Computed values

Task: estimate the HSE06-D3(BJ)//r2SCAN+rVV10 result for the etch step (*O)2Si(OH)2 + H2O(g) + H2O(g) → (*O)Si(OH)3 + *OH + H2O(g) (H2O breaking the Si-O back bond, with a second H2O as the proton's relay; once the site has reacted with 1 H2O) on amorphous SiO2 with 1.4 free OH per nm² (at the Si that starts bonded to O at 1.61, O at 1.63, O at 1.63 and O at 1.64 Å, whose 1.61 Å bond breaks, 1.45 nm² cell) (remark: not checked against measurements; a better way to the gas may need less; one patch of a glass that a learned potential made; one site of one small amorphous model; the surface is metastable, as it has a lower form).
Answer: desorption energy of the gaseous product 0.40 eV

Task: estimate the r2SCAN+rVV10 result for the reaction NH3(g) + C2H5* → NH2* + C2H6(g) (exchange with a surface group; the molecule's H atom bonds to the surface group's C atom, and the rest of the molecule stays on the surface) at a surface Ga atom on otherwise bare GaN(10-10) (N-H at a neighbouring site, 1.32 nm² periodic surface cell) (remark: not checked against measurements; includes a rearrangement after desorption).
Answer: desorption energy of the gaseous product -0.15 eV

Task: estimate the RPBE//r2SCAN+rVV10 result for the reaction Si-H* + SiH2(NMe2)2 → Si-SiH2(NMe2)* + HNMe2 (ligand exchange on a hydrogen-ended surface) on dimerized silicon (100)-(2×1) with one Si–H bond per dimer atom (1.18 nm² surface cell) (remark: not checked against measurements; includes a rearrangement after desorption; the by-product is still bonded).
Answer: desorption energy of the gaseous product -0.89 eV

Q: What does rev-vdW-DF2//r2SCAN+rVV10 give for the etch step (*N)(*O)2Si(NH2) + HF(g) + NH3(g) → (*N)(*O)SiF(NH2) + *OH + NH3(g) (HF breaking the Si-O back bond, with NH3 as the proton's relay) on amorphous Si<sub>2</sub>N<sub>2</sub>O surface with 1.7 NH<sub>2</sub>/nm², 3.4 OH/nm² and 3.4 NH/nm² (Si center, neighbors before reaction O (1.63 Å), O (1.64 Å), N (1.71 Å) and N (1.72 Å), scission of the 1.63 Å bond, 1.18 nm² cell) (remark: not checked against measurements; a better way to the gas may need less; its edge-sharing tetrahedra may be unusually reactive; one patch of a glass that a learned potential made; one site of one small amorphous model; the surface is metastable, as it has a lower form)?
A: The desorption energy of the gaseous product is 0.85 eV.

Q: What does HSE06-D3(BJ)//r2SCAN+rVV10 with a ωB97M-V cluster correction give for the reaction N-H* + Mg(EtCp)2 → N-Mg(EtCp)* + EtCpH (first ligand exchange) on β-Si<sub>3</sub>N<sub>4</sub>(0001) slab with 6.0 NH<sub>2</sub> and 6.0 NH surface sites per nm² (1.50 nm² surface cell) (remark: not checked against measurements; includes a rearrangement after desorption)?
A: The desorption energy of the gaseous product is -0.05 eV.

Task: estimate the RPBE//r2SCAN+rVV10 result for the etch step (*Ge)(*GeH)GeF2 + HF(g) + H2O(g) → (*GeH)GeF3 + *GeH + H2O(g) (HF breaking the Ge-Ge back bond, with H2O as the proton's relay; once the site has reacted with 1 HF) on (110) surface of germanium with every outermost atom terminated by a single hydrogen atom (1.36 nm² supercell) (remark: not checked against measurements; a better way to the gas may need less; other bonds change too).
Answer: desorption energy of the gaseous product 0.06 eV

Task: estimate the HSE06-D3(BJ)//r2SCAN+rVV10 result for the reaction O-H* + O-TaCl4* → (O)2TaCl3* + HCl (later ligand exchange; following O-H* + TaCl5 → O-TaCl4* + HCl; the grafted Ta is bonded to one O of the surface; one surface proton has also moved) on a-Ta<sub>2</sub>O<sub>5</sub> with 4.7 OH/nm² (surface cell area 1.27 nm²) (remark: not checked against measurements; includes a rearrangement after desorption; may be largely strain; one patch of a glass that a learned potential made).
Answer: desorption energy of the gaseous product -0.09 eV

Q: What does RPBE//r2SCAN+rVV10 give for the etch step *OH + *OH → *O + H2O(g) (H2O forming from OH and a neighbouring OH; once the site has reacted with 2 HF) on adsorbate-free α-Al<sub>2</sub>O<sub>3</sub>(1-102) (1.22 nm² supercell) (remark: not checked against measurements; a better way to the gas may need less; the product is barely a minimum)?
A: The desorption energy of the gaseous product is 1.48 eV.

Task: estimate the rev-vdW-DF2//r2SCAN+rVV10 result for the ligand transfer F* + Hacac → acac* + HF, which hands acac to a top Li atom (originally bonded to 5 F) on LiF surface with (100) orientation (surface unit cell of 1.18 nm²) (remark: not checked against measurements; includes a rearrangement after desorption; other bonds change too; the ligand ends on another atom).
Answer: desorption energy of the gaseous product -0.22 eV

Task: estimate the RPBE//r2SCAN+rVV10 result for the etch step *Ti + *OH + HBr(g) → *Ti-Br + H2O(g) (HBr turning OH into H2O; once the site has reacted with 1 HBr) on clean TiO<sub>2</sub> anatase (101) (1.16 nm² supercell) (remark: not checked against measurements; includes a rearrangement after desorption).
Answer: desorption energy of the gaseous product 0.19 eV

Task: estimate the rev-vdW-DF2//r2SCAN+rVV10 result for the etch step *RhF3 + *F → RhF4(g) (the Rh is an adatom, and takes F from the terrace) on Rh(111) with 1.0 F per nm² on its terrace (0.99 nm² cell) (remark: not checked against measurements; its electronic state is in doubt; r2SCAN+rVV10's magnetism here may be an artefact; the open-shell product is less sure).
Answer: desorption energy of the gaseous product 3.75 eV and desorption energy of the gaseous product (from its lowest adsorbed form found) 3.93 eV

Q: What does HSE06-D3(BJ)//r2SCAN+rVV10 give for the ligand transfer F* + B(CH3)3 → CH3* + BF(CH3)2, which hands CH3 to a top Al atom (originally bonded to 4 F and 2 O) on amorphous AlOF (1.39 nm² cell) (remark: not checked against measurements; includes a rearrangement after desorption; one site of one small amorphous model; the starting site has a lower form)?
A: The desorption energy of the gaseous product is -0.36 eV.